First-principles data

In-for-Cu substitution in amorphous Cu50Zr50, mean over sites by DFT (r2SCAN) (remark: not checked against measurements; a learned potential made the glass; only 1 site gave a value; sites were chosen for an easy hop of the host's atom) -> solute–vacancy binding energy for an adjacent Cu vacancy (positive = attraction) 0.54 eV